First-principles data

Compound; Space group; Method; Maximum local moment m_max [μB]; Saturation magnetisation μ_0M_s [T]; Energy by which FM order is favored over the best competing order [meV per magnetic atom]
La₆IrO₁₂; R3̄; r2SCAN; 1.22; 0.00; -1